PBEsol on HSE06 geometries run on wurtzite AlN (P63mc), Ca on Al's site next to Zr on Al's site, charge -1, spin 1/2, about Cs symmetry, nucleus: N with 4 Al at 1.92 to 1.95 Å and 1 Zr at 2.73 Å, 2.73 Å from the atom with the most spin finished: quadrupole coupling eQVzz/h of ¹⁴N = 0.59 MHz, net spin on the atom (in its Voronoi cell) = 0.030 electrons
HSE06 run on wurtzite GaN (P6₃mc), Al–F defect pair (AlGa–FN), charge +1, spin 1/2, about Cs symmetry, nucleus: N with 4 Ga at 1.94 to 1.95 Å, 1.94 Å from the atom with the most spin, mean of 2 alike (remark: this charge is never the stable one; the sign means little, as η is near 1) finished: quadrupole coupling eQVzz/h of ¹⁴N = 0.19 MHz, field-gradient asymmetry η = 0.96
r2SCAN on HSE06 geometries run on h-BN (P63/mmc), Al on B's site next to B on N's site, at the measured lattice, charge +3, spin 1/2, about Cs symmetry, nucleus: N with 4 B at 1.54 to 1.57 Å, 1.57 Å from the atom with the most spin finished: quadrupole coupling eQVzz/h of ¹⁴N = 1.12 MHz, net spin on the atom (in its Voronoi cell) = 0.022 electrons